Compound, Symmetry, System, Theory, Remark, Result, experimental value
Fe2AsI(11-20) surface, P-6m2, 7.5 Å film, GGA-PBEsol, -, work function 4.3 eV, -
Sn2Si3C4Ge, P3m1, -, PET-OMat-S (machine-learned potential), -, lowest optical phonon at the zone centre (negative if imaginary) 71.92 cm⁻¹, -
Li2MnCoAs2(001) surface, P-4m2, 18.7 Å film, PET-OMat-S (machine-learned potential), -, surface energy 0.3 J/m2, -
NiPt, -, "(110) slab, about 8 Å thick ({100} on the underlying cubic axes), with Cu for the outermost Pt", LDA, -, net moment 0.4 μB/atom, -
HfSnS4, P3m1, "Sc(Hf) center, 1 in 4", r2SCAN+rVV10, -, calculated widest gap near the Fermi level 1.231 eV; calculated gap between filled and empty levels 0.000 eV, -
Sc2GaAl2N5, Imm2, -, GGA-PBEsol, -, volume 12 Å³/atom, -
HfTiO4, P21212, "(010) surface, 5.1 Å film", HSEsol, -, calculated smallest direct gap 4.586 eV, -
CaGaN, P4/nmm, "Zr(Ca) center, 1 in 8", GGA-PBE, doubtful, substitution energy -1.7 eV, -
2H-SnS2, P-3m1, -, r²SCAN, doubtful: it includes the strain energy of another functional's geometry, energy of formation -0.5 eV/atom, formation enthalpy = -40 kcal/mol (berndtite)
ordered Hf0.75Zr0.25O2, Amm2, "neutral V(O) center (site 3 of 6), 24-atom cell", GGA-PBE, -, largest shift of a host atom 0.084 Å, -
ZrPtSi(110) surface, F-43m, 10.8 Å film, GGA-PBE, -, mean distance to the nearest neighbour 2.571 Å; distance between the film's outermost nuclei 8.793 Å; shortest distance between two atoms 2.460 Å, -
wurtzite AlN, P63mc, "(10-10) surface, 8.1 Å film", r²SCAN, -, mean distance to the nearest neighbour 1.817 Å; distance between the film's outermost nuclei 6.168 Å; shortest distance between two atoms 1.760 Å, -
Hg2GeSe4, C2, -, GGA-PBE, -, lattice constant a 8.225 Å; lattice constant b 11.68 Å; lattice constant c 5.815 Å; density 6.635 g/cm³; mean distance to the nearest neighbour 2.502 Å; mean distance from Ge to its 4 nearest neighbours 2.414 Å, "Hg2GeSe4 (low-temperature tetragonal, I-4): density = 7.241 g/cm³ (150 K, calculated from lattice parameters, X-ray)"
NbVO5(010) surface, Cm, 3.7 Å film, GGA-PBEsol, -, mean distance to the nearest neighbour 1.742 Å; distance between the film's outermost nuclei 2.745 Å; shortest distance between two atoms 1.610 Å, -
TaTiNb2O8, Pmmm, -, MACE-MPA-0 (machine-learned potential), -, volume 12 Å³/atom, -
HfZrTiN3, P3m1, "neutral V(Zr) center, 24-atom cell, from the pure elements", GGA-PBE, -, defect formation energy 2.5 eV, -
CdGeN2, R3m, -, SevenNet-l3i5 (machine-learned potential), -, volume 14 Å³/atom, -
In2SbBi(010) surface, P21/m, 7.2 Å film, GGA-PBEsol, "doubtful: the cells may differ in a second way, such as a distortion that only some of them made, so their differences needn't come from the stated change", work function 4.1 eV, -
zinc blende BeSe, F-43m, "Sb(Se) center, 1 in 27", PBE+D3(BJ), doubtful: it includes the strain energy of another functional's geometry, substitution energy 3.5 eV, -
HfGeO4, Cmmm, -, HSE06@PBE, -, calculated smallest direct gap 3.186 eV, -
double perovskite Ba2ScNbO6, -, "Ti(Nb) center, 25% Ti", RPBE, "doubtful: the k-mesh, or the interpolation on it, may be too coarse", calculated widest gap near the Fermi level 2.730 eV, -
Sc3GaBAl3N8, Pm, -, PET-OMat-S (machine-learned potential), doubtful: the cell and its end members may not have kept one structure, energy of mixing from Sc3Ga2Al3N8 and Sc3B2Al3N8 in the Pm structure 32.81 meV/atom, -
Au5Sn, R32, -, LDA, doubtful, density of states within about 0.4 eV of the Fermi level 0.271 states/eV per atom, -
MgCdZn4O6, P3m1, "neutral V(O) center (site 1 of 6), 36-atom cell", GGA-PBEsol, -, calculated widest gap near the Fermi level 1.114 eV; calculated gap between filled and empty levels 1.114 eV, -